Computed values

formula & case & functional & remark & thermodynamic charge-state transition energy (+2/+1) measured from the valence band top of amorphous InGaZnO4 [eV] & thermodynamic charge-state transition energy (+1/0) measured from the valence band top of amorphous InGaZnO4 [eV] \\
\hline
an O vacancy with added N near the interface of amorphous SiO2 on amorphous InGaZnO4 (model 2) & 6.6 Å into the amorphous InGaZnO4 from interface 1 & HISS & one site in one model; a metastable level in HSE06; a nearby site is lower; a lower state of another sort isn't counted; includes a wider rearrangement of the stack; the same calculation in HSE06 missed its lab check & 2.15 & 2.14 \\